orthorhombic MgTiZnGa [Pmmm, #47] by vdW-DF-C09 -> theoretical band gap 0.00 eV
trigonal Nb₃CrAl₂Ge₂ [P3m1, #156] by PET-OMat-S (machine-learned potential) (remark: not the ground state) -> elastic constant C11 152.4 GPa, elastic constant C12 153.3 GPa, elastic constant C13 80.28 GPa, elastic constant C33 282.2 GPa, elastic constant C44 29.17 GPa
RbTaBr6 [R-3m] by DFT-r2SCAN -> energy of formation -1.47 eV per atom
LiTiIrSn [F-43m] by optPBE-vdW -> bulk modulus 140 GPa